Calculated properties

crystal	space group	case	functional	remark	result
romarchite (SnO)	-	In atom occupying a Sn lattice site, charge state -1	r²SCAN	such values missed their lab check	ΔEB(O 1s) relative to the perfect crystal (initial state, mean of 4 atoms 2.4 Å from the defect centre) -0.40 eV
rutile GeO2	-	pair made of a N atom occupying an O lattice site and a vacancy on the O sublattice, charge state +1	r²SCAN	such values missed their lab check	ΔEB(O 1s) relative to the perfect crystal (initial state, mean of 3 atoms 3.7 Å from the defect centre) 0.18 eV; initial-state O 1s core-level binding energy shift relative to the pristine crystal for an atom 5.1 Å from the defect center 0.80 eV
ordered Hf0.5Zr0.5O2	Pc	pair made of a Ga atom occupying a Hf lattice site and a vacancy on the O sublattice, polar orthorhombic polymorph, (001) planes occupied alternately by hafnium and zirconium, defect of net charge +1 at the oxygen position 2.04 to 2.14 Å from 2 Hf and 2.17 Å from 1 Zr	r²SCAN	such values missed their lab check	initial-state O 1s core-level binding energy shift relative to the pristine crystal for an atom 1.7 Å from the defect center 0.42 eV; initial-state O 1s core-level binding energy shift relative to the pristine crystal for an atom 1.9 Å from the defect center 0.36 eV; initial-state O 1s core-level binding energy shift relative to the pristine crystal for an atom 2.0 Å from the defect center 0.25 eV; initial-state O 1s core-level binding energy shift relative to the pristine crystal for an atom 2.6 Å from the defect center -0.23 eV; initial-state ΔEB(O 1s), defective minus perfect crystal, for a single atom 3.0 Å from the defect centre (lower signed value of 2 site types there) 0.16 eV; initial-state O 1s core-level shift (CLS, binding-energy scale) from pristine bulk for one atom in the shell 3.0 Å from the defect center, higher in value of the shell's 2 site classes 0.24 eV
ZrSiO4	I41/amd	oxygen–zirconium divacancy, charge state -2	r²SCAN	such values missed their lab check	initial-state O 1s core-level binding energy shift relative to the pristine crystal for an atom 2.3 Å from the defect center -1.09 eV; ΔEB(O 1s) relative to the perfect crystal (initial state, mean of 2 atoms 2.5 Å from the defect centre) -1.83 eV; ΔEB(O 1s) relative to the perfect crystal (initial state, mean of 2 atoms 2.6 Å from the defect centre) -1.60 eV; initial-state Si 2p core-level binding energy shift relative to the pristine crystal for an atom 3.0 Å from the defect center -1.05 eV; initial-state O 1s core-level binding energy shift relative to the pristine crystal for an atom 3.2 Å from the defect center -1.83 eV; ΔEB(O 1s) relative to the perfect crystal (initial state, mean of 2 atoms 3.3 Å from the defect centre) -0.33 eV
α-quartz SiO2	P3221	pair made of an As atom occupying a Si lattice site and a F atom occupying an O lattice site, charge state 0	r²SCAN	such values missed their lab check	initial-state O 1s core-level binding energy shift relative to the pristine crystal for an atom 1.5 Å from the defect center -0.12 eV; initial-state O 1s core-level binding energy shift relative to the pristine crystal for an atom 1.7 Å from the defect center -0.21 eV; initial-state O 1s core-level binding energy shift relative to the pristine crystal for an atom 1.8 Å from the defect center -0.07 eV; initial-state Si 2p core-level binding energy shift relative to the pristine crystal for an atom 2.9 Å from the defect center 0.06 eV; initial-state Si 2p core-level binding energy shift relative to the pristine crystal for an atom 3.1 Å from the defect center -0.23 eV; initial-state O 1s core-level binding energy shift relative to the pristine crystal for an atom 3.2 Å from the defect center 0.04 eV
bixbyite In2O3	Ia-3	pair made of a Zn atom occupying an In lattice site and the H interstitial, charge state 0, at the In site coordinated by 6 O at 2.13–2.23 Å	r²SCAN	such values missed their lab check	initial-state O 1s core-level binding energy shift relative to the pristine crystal for an atom 1.5 Å from the defect center 0.70 eV; initial-state O 1s core-level binding energy shift relative to the pristine crystal for an atom 1.6 Å from the defect center -0.08 eV; mean O 1s BE shift vs. defect-free bulk in the initial-state approximation (2 atoms 2.6 Å from the defect centre, lower-valued of 2 groups at this distance) -0.26 eV; initial-state O 1s core-level shift (CLS, binding-energy scale) from pristine bulk for one atom in the shell 2.6 Å from the defect center, higher in value of the shell's 2 site classes -0.01 eV; initial-state O 1s core-level binding energy shift relative to the pristine crystal for an atom 2.8 Å from the defect center -0.15 eV; ΔEB(O 1s) relative to the perfect crystal (initial state, mean of 2 atoms 3.6 Å from the defect centre) 0.03 eV
α-Al2O3	R-3c	pair made of the H interstitial and the O self-interstitial, charge state +1	r²SCAN	such values missed their lab check	initial-state O 1s core-level binding energy shift relative to the pristine crystal for an atom 2.7 Å from the defect center 0.26 eV; initial-state O 1s core-level binding energy shift relative to the pristine crystal for an atom 2.8 Å from the defect center 0.53 eV; initial-state O 1s core-level binding energy shift relative to the pristine crystal for an atom 3.0 Å from the defect center 0.50 eV; initial-state O 1s core-level binding energy shift relative to the pristine crystal for an atom 3.5 Å from the defect center 0.71 eV
monoclinic Ga2O3	-	pair made of a vacancy on the O sublattice and the H interstitial, charge state +1, at the O site coordinated by 3 Ga at 1.84–1.94 Å	r²SCAN	such values missed their lab check; the H fills the vacancy	initial-state O 1s core-level binding energy shift relative to the pristine crystal, averaged over 2 atoms at 3.0 Å from the defect center (higher value of 2 inequivalent site types at that distance) 0.43 eV; initial-state O 1s core-level binding energy shift relative to the pristine crystal for an atom 3.1 Å from the defect center 0.26 eV; initial-state O 1s core-level binding energy shift relative to the pristine crystal for an atom 4.1 Å from the defect center 0.52 eV
rhombohedral perovskite LaAlO3	-	Si atom occupying an Al lattice site, charge state +1	r²SCAN	such values missed their lab check	ΔEB(O 1s) relative to the perfect crystal (initial state, mean of 6 atoms 1.8 Å from the defect centre) 0.48 eV
monoclinic HfO2	P21/c	N atom occupying an O lattice site, charge state -1, at the O site coordinated by 4 Hf at 2.14–2.25 Å	r²SCAN	such values missed their lab check	ΔEB(O 1s) relative to the perfect crystal (initial state, mean of 2 atoms 3.6 Å from the defect centre) -0.22 eV; initial-state O 1s core-level binding energy shift relative to the pristine crystal for an atom 4.0 Å from the defect center -0.30 eV; initial-state O 1s core-level binding energy shift relative to the pristine crystal for an atom 4.3 Å from the defect center -0.34 eV
monoclinic ZrO2	-	pair made of a Cl atom occupying an O lattice site and a vacancy on the O sublattice, charge state +3, at the O site coordinated by 3 Zr at 2.05–2.16 Å	r²SCAN	such values missed their lab check	initial-state O 1s core-level binding energy shift relative to the pristine crystal for an atom 2.4 Å from the defect center 0.87 eV; initial-state O 1s core-level binding energy shift relative to the pristine crystal for an atom 2.6 Å from the defect center 0.67 eV; initial-state O 1s core-level binding energy shift relative to the pristine crystal for an atom 2.7 Å from the defect center 0.45 eV; initial-state ΔEB(O 1s), defective minus perfect crystal, for a single atom 3.0 Å from the defect centre (lower signed value of 2 site types there) 0.39 eV; initial-state O 1s core-level shift (CLS, binding-energy scale) from pristine bulk for one atom in the shell 3.0 Å from the defect center, higher in value of the shell's 2 site classes 0.89 eV; initial-state O 1s core-level binding energy shift relative to the pristine crystal for an atom 3.2 Å from the defect center 0.39 eV
InGaZnO4	P2/m	pair made of a N atom occupying an O lattice site and a Si atom occupying a Ga lattice site, q = 0 defect on the O lattice site having 2 Ga at d = 1.90 Å and 2 Zn at d = 1.99–2.34 Å, Ga/Zn row-ordered model	r²SCAN	such values missed their lab check	initial-state ΔEB(O 1s), defective minus perfect crystal, for a single atom 3.4 Å from the defect centre (lower signed value of 2 site types there) -0.33 eV; initial-state O 1s core-level shift (CLS, binding-energy scale) from pristine bulk for one atom in the shell 3.4 Å from the defect center, higher in value of the shell's 2 site classes -0.12 eV; initial-state O 1s core-level binding energy shift relative to the pristine crystal for an atom 3.6 Å from the defect center -0.32 eV; initial-state O 1s core-level binding energy shift relative to the pristine crystal for an atom 4.6 Å from the defect center -0.27 eV
hexagonal La2O3	-	vacancy on the La sublattice, charge state -3	r²SCAN	such values missed their lab check	ΔEB(O 1s) relative to the perfect crystal (initial state, mean of 3 atoms 2.5 Å from the defect centre) -0.67 eV; ΔEB(O 1s) relative to the perfect crystal (initial state, mean of 2 atoms 3.0 Å from the defect centre) -0.57 eV; initial-state O 1s core-level binding energy shift relative to the pristine crystal for an atom 3.1 Å from the defect center -0.60 eV; initial-state O 1s core-level binding energy shift relative to the pristine crystal for an atom 3.3 Å from the defect center -0.62 eV; initial-state O 1s core-level binding energy shift relative to the pristine crystal for an atom 3.6 Å from the defect center -0.26 eV
anatase TiO2	-	Y atom occupying a Ti lattice site, charge state -1	r²SCAN	such values missed their lab check	ΔEB(O 1s) relative to the perfect crystal (initial state, mean of 4 atoms 2.1 Å from the defect centre) -0.33 eV; ΔEB(O 1s) relative to the perfect crystal (initial state, mean of 2 atoms 2.2 Å from the defect centre) -0.40 eV; initial-state O 1s core-level binding energy shift relative to the pristine crystal for an atom 3.9 Å from the defect center -0.06 eV; ΔEB(O 1s) relative to the perfect crystal (initial state, mean of 2 atoms 4.4 Å from the defect centre) -0.27 eV
rock-salt MgO	-	pair made of a N atom occupying an O lattice site and a vacancy on the O sublattice, charge state +1	r²SCAN	such values missed their lab check	ΔEB(O 1s) relative to the perfect crystal (initial state, mean of 4 atoms 3.8 Å from the defect centre) 0.68 eV; initial-state O 1s core-level binding energy shift relative to the pristine crystal for an atom 4.3 Å from the defect center 0.69 eV
rutile SnO2	P42/mnm	S on O's site, charge 0	r²SCAN	such values missed their lab check	ΔEB(O 1s) relative to the perfect crystal (initial state, mean of 2 atoms 3.3 Å from the defect centre) 0.01 eV; initial-state O 1s core-level binding energy shift relative to the pristine crystal for an atom 4.2 Å from the defect center 0.30 eV; ΔEB(O 1s) relative to the perfect crystal (initial state, mean of 2 atoms 4.3 Å from the defect centre) 0.21 eV; ΔEB(O 1s) relative to the perfect crystal (initial state, mean of 2 atoms 5.2 Å from the defect centre) -0.13 eV
Si2N2O	Cmc21	F atom occupying an O lattice site, charge state -1	r²SCAN	such values missed their lab check	initial-state O 1s core-level binding energy shift relative to the pristine crystal for an atom 3.4 Å from the defect center -0.72 eV; initial-state ΔEB(N 1s), defective minus perfect crystal, for a single atom 3.4 Å from the defect centre (lower signed value of 2 site types there) -0.73 eV; initial-state N 1s core-level shift (CLS, binding-energy scale) from pristine bulk for one atom in the shell 3.4 Å from the defect center, higher in value of the shell's 2 site classes -0.58 eV; initial-state N 1s core-level binding energy shift relative to the pristine crystal for an atom 3.6 Å from the defect center -0.60 eV
wurtzite ZnO	-	Na atom occupying a Zn lattice site, charge state -1	r²SCAN	such values missed their lab check	mean O 1s BE shift vs. defect-free bulk in the initial-state approximation (3 atoms 2.2 Å from the defect centre, lower-valued of 2 groups at this distance) -1.23 eV; initial-state O 1s core-level shift (CLS, binding-energy scale) from pristine bulk for one atom in the shell 2.2 Å from the defect center, higher in value of the shell's 2 site classes -1.16 eV; initial-state O 1s core-level binding energy shift relative to the pristine crystal for an atom 3.2 Å from the defect center -0.35 eV
C-type Sc2O3	-	oxygen–scandium divacancy, charge state -1, at the Sc site coordinated by 6 O at 2.08–2.16 Å	r²SCAN	such values missed their lab check	initial-state O 1s core-level binding energy shift relative to the pristine crystal for an atom 3.4 Å from the defect center 0.06 eV; initial-state O 1s core-level binding energy shift relative to the pristine crystal for an atom 3.5 Å from the defect center 0.20 eV
bixbyite Y2O3	-	pair made of a F atom occupying an O lattice site and a vacancy on the O sublattice, charge state +1	r²SCAN	such values missed their lab check	initial-state O 1s core-level binding energy shift relative to the pristine crystal for an atom 3.4 Å from the defect center 0.38 eV; O 1s BE shift vs. the defect-free crystal in the initial-state approximation (single atom 3.5 Å from the defect centre, 3rd highest in value of 3 environments at this distance) 0.29 eV; oxygen 1s initial-state chemical shift in binding energy, referenced to the perfect lattice, for the atom with the 2nd highest value among 3 distinct kinds lying 3.5 Å from the centre of the defect 0.35 eV; initial-state O 1s core-level binding-energy shift relative to the perfect crystal (single atom 3.5 Å from the defect center, highest value among 3 inequivalent sites at that distance) 0.45 eV; initial-state ΔEB(O 1s), defective minus perfect crystal, for a single atom 4.2 Å from the defect centre (lower signed value of 2 site types there) 0.25 eV; initial-state O 1s core-level shift (CLS, binding-energy scale) from pristine bulk for one atom in the shell 4.2 Å from the defect center, higher in value of the shell's 2 site classes 0.33 eV